DFT results

Al0.4375Ga0.5625Sb/Zn0.9375Mg0.0625S0.125Te0.875 on GaSb(110) by HSE06 + SOC (remark: this method failed a lab check: barrier for electrons) → conduction-band offset (Zn0.9375Mg0.0625S0.125Te0.875 minus Al0.4375Ga0.5625Sb) -0.062 eV
Co substituting for Pt at the PtSi(001)/Si(001) interface, 0.84×10¹⁴ per cm² by HSE06 hybrid DFT (remark: an idealized interface; the same calculation in r2SCAN failed its lab check) → energy on the Pt site in the fourth atomic layer of PtSi relative to the main interface site 0.00 eV, E_rel (Pt site, PtSi interior, main interface site = 0) -0.38 eV
CsCl-type TlCl(110) covered by bcc Nb(110) by r2SCAN+rVV10 (remark: this method failed a lab check: work of separation) → W_sep 1.59 J m-2
pyrochlore La2Zr2O7(110)/tetragonal ZnSnP2(110) by r2SCAN+rVV10 with HSE06 band edges → valence-band offset (La2Zr2O7 minus ZnSnP2) -2.94 eV, conduction-band offset (La2Zr2O7 minus ZnSnP2) 0.89 eV
cubic LuPd(111) on hexagonal K3As(0001) by r2SCAN+rVV10 with HSE06 band edges (remark: this method failed a lab check: a barrier's change between two metals on one substrate) → n-SBH -0.71 eV, p-SBH 1.44 eV
cubic AcH2(111) on orthorhombic K2S3(110) by r2SCAN+rVV10 with HSE06 band edges (remark: this method failed a lab check: a barrier's change between two metals on one substrate) → n-SBH 0.55 eV, p-SBH 1.82 eV
crystalline Nb3Mo gate on a-HfO2 by r2SCAN meta-GGA (remark: a learned potential made the glass; this method failed its lab check) → WF_eff 3.926 eV
ZrOs on α-Ga2O3(0001) by r2SCAN meta-GGA → interface energy E_int -0.28 J m-2
In0.3125Ga0.6875As0.4375P0.125Sb0.4375/Hg0.375Mg0.625Se0.8125Te0.1875 interface, strained to InAs (110) by HSE06 + SOC → valence-band offset (In0.3125Ga0.6875As0.4375P0.125Sb0.4375 minus Hg0.375Mg0.625Se0.8125Te0.1875) 1.115 eV, theoretical energy gap of In0.3125Ga0.6875As0.4375P0.125Sb0.4375 0.220 eV, theoretical energy gap of Hg0.375Mg0.625Se0.8125Te0.1875 1.528 eV
tetragonal Ag2BaGeS4(110) covered by B2 TbMg(110) by r2SCAN+rVV10 → shortest distance across the interface 2.37 Å, interface dipole 0.19 eV
Pnma GeS(100) on P21/c La2Si2O7(001) by r2SCAN+rVV10 with HSE06 band edges → valence-band offset (GeS minus La2Si2O7) 2.75 eV, conduction-band offset (GeS minus La2Si2O7) -2.51 eV
tetragonal TaAs(103) on orthorhombic Sr2Ge(001) by r2SCAN+rVV10 with HSE06 band edges (remark: this method failed a lab check: a barrier's change between two metals on one substrate) → n-SBH 0.50 eV, p-SBH 0.28 eV
orthorhombic Sr2Si(001)/tetragonal PtS(112) by r2SCAN+rVV10 with HSE06 band edges → valence-band offset (Sr2Si minus PtS) 0.56 eV, conduction-band offset (Sr2Si minus PtS) -0.21 eV
cubic SrZrO3(110)/rhombohedral GaF3(10-14) by r2SCAN+rVV10 with HSE06 band edges → valence-band offset (SrZrO3 minus GaF3) 3.60 eV, conduction-band offset (SrZrO3 minus GaF3) 0.69 eV
WTeSe on Mo0.5W0.5Te2 by r2SCAN+rVV10 with HSE06 band edges (remark: this method failed a lab check: barrier for holes) → valence-band offset (Mo0.5W0.5Te2 minus WTeSe) 0.438 eV
interface between a-BO1.09N0.27 and ML MoS2 by dielectric-dependent PBE0 (remark: a learned potential made the glass; this method failed its lab check) → theoretical Eg (insulator) 8.368 eV
tetragonal Ba4As2O(001) covered by tetragonal Hf3Si2(100) by r2SCAN+rVV10 → shortest distance across the interface 2.81 Å, interface dipole 1.30 eV
ZrO2(−111) (baddeleyite structure)–CoAl(110) interface by r2SCAN+rVV10 with HSE06 band edges → n-SBH 1.46 eV
rhombohedral Ge4As2Te7(0001) covered by cubic Sc3InN(111) by r2SCAN+rVV10 (remark: this method failed a lab check: work of separation) → W_sep 1.36 J m-2
Cmcm Hf3AlN(001) on P3121 GaPO4(10-10) by r2SCAN+rVV10 with HSE06 band edges (remark: this method failed a lab check: a barrier's change between two metals on one substrate) → n-SBH 0.53 eV, p-SBH 6.19 eV
zinc-blende ZnTe(110)/tetragonal BaZrN2(001) by r2SCAN+rVV10 with HSE06 band edges → valence-band offset (ZnTe minus BaZrN2) -1.82 eV, conduction-band offset (ZnTe minus BaZrN2) -1.77 eV
Fm-3m Ni(110) on R3m GeTe(11-20) by r2SCAN+rVV10 with HSE06 band edges (remark: this method failed a lab check: a barrier's change between two metals on one substrate) → n-SBH 0.38 eV
orthorhombic Ta3N5(110) covered by orthorhombic TiP2S6(100) by r2SCAN+rVV10 → W_sep 0.26 J m-2, shortest distance across the interface 2.74 Å, interface dipole -0.37 eV
interface between a-Hf2In2O7 and GaN by r2SCAN with hybrid band edges (remark: a learned potential made the glass) → valence-band offset (GaN minus Hf2In2O7) 1.134 eV